Crystal	Symmetry	Method	Result
CeCu2Si2Sr	No. 164	r2SCAN	shortest Cu–Si distance 2.43 Å; shortest Ce–Si distance 3.02 Å; shortest Sr–Cu distance 3.29 Å
CoLa6Sn2	No. 225	r2SCAN	shortest La–Co distance 2.62 Å; shortest La–Sn distance 3.67 Å
AuCaInMg	No. 38	r2SCAN	shortest Mg–Au distance 2.75 Å; shortest Au–In distance 2.86 Å; shortest Ca–Au distance 2.97 Å
C12H10Dy2O16	No. 2	r2SCAN+rVV10	shortest H–O distance 0.97 Å; shortest H–C distance 1.09 Å; shortest C–O distance 1.24 Å; nearest-neighbour C–C distance 1.39 Å; shortest Dy–O distance 2.29 Å
Br8CdPbSn2	No. 10	r2SCAN+rVV10	shortest Cd–Br distance 2.77 Å; shortest Sn–Br distance 2.96 Å; shortest Pb–Br distance 3.00 Å
CoFLiO4P	No. 2	r2SCAN+U	shortest P–O distance 1.53 Å; shortest Co–O distance 1.87 Å; shortest Li–F distance 1.88 Å
CoFe3Mn2O24P6	No. 1	r2SCAN+U	shortest P–O distance 1.51 Å; shortest Co–O distance 1.85 Å; shortest Fe–O distance 1.89 Å; shortest Mn–O distance 1.96 Å
Cl4HgInRb	No. 11	r2SCAN+rVV10	shortest In–Cl distance 2.36 Å; shortest Hg–Cl distance 3.36 Å; shortest Rb–Cl distance 3.41 Å
Ca3Ni4P4	No. 71	r2SCAN	shortest Ni–P distance 2.18 Å; shortest Ca–P distance 2.93 Å; shortest Ca–Ni distance 2.97 Å
Ca4SbSn	No. 123	r2SCAN	shortest Ca–Sn distance 3.21 Å; shortest Ca–Sb distance 3.25 Å
Th2PtP2	P63/mmc	r2SCAN	shortest Pt–P distance 2.41 Å; shortest Th–P distance 2.92 Å
Pt2Sb	No. 36	r2SCAN	shortest Pt–Sb distance 2.65 Å
Ca2Ir2La3	No. 12	r2SCAN	shortest La–Ir distance 2.88 Å; shortest Ca–Ir distance 3.02 Å
NbMn4Pt15	P4/mmm	r2SCAN	shortest Mn–Pt distance 2.74 Å; nearest-neighbour Pt–Pt distance 2.76 Å; shortest Nb–Pt distance 2.77 Å
USbN	P4/nmm	r2SCAN	shortest U–N distance 2.26 Å; nearest-neighbour Sb–Sb distance 3.15 Å
C5H7N9	No. 7	r2SCAN+rVV10	shortest H–N distance 1.01 Å; shortest C–N distance 1.15 Å; nearest-neighbour N–N distance 1.32 Å
BaCl4LiRb	No. 11	r2SCAN+rVV10	shortest Li–Cl distance 2.30 Å; shortest Ba–Cl distance 3.10 Å; shortest Rb–Cl distance 3.21 Å
BiSc2	No. 139	r2SCAN	shortest Sc–Bi distance 3.00 Å; nearest-neighbour Sc–Sc distance 3.06 Å
Cl2HgSb2Se2	No. 12	r2SCAN+rVV10	shortest Sb–Se distance 2.65 Å; shortest Sb–Cl distance 2.82 Å; shortest Hg–Sb distance 3.27 Å
Fe2Sc6Si	No. 71	r2SCAN	nearest-neighbour Fe–Fe distance 2.14 Å; shortest Sc–Fe distance 2.60 Å; shortest Sc–Si distance 2.84 Å
C7H5NdO7S	No. 2	r2SCAN+rVV10	shortest H–O distance 0.97 Å; shortest H–C distance 1.08 Å; shortest C–O distance 1.25 Å; nearest-neighbour C–C distance 1.38 Å; shortest O–S distance 1.45 Å; shortest Nd–O distance 2.40 Å
Ce4O9Th	No. 82	r2SCAN+U	shortest Ce–O distance 2.31 Å; shortest Th–O distance 2.33 Å
Ag2S3Sb	No. 44	r2SCAN+rVV10	shortest Sb–S distance 2.41 Å; shortest Ag–S distance 2.54 Å
BaCl6CrK	No. 163	r2SCAN+U+rVV10	shortest Cr–Cl distance 2.37 Å; shortest Ba–Cl distance 3.07 Å; shortest K–Cl distance 3.08 Å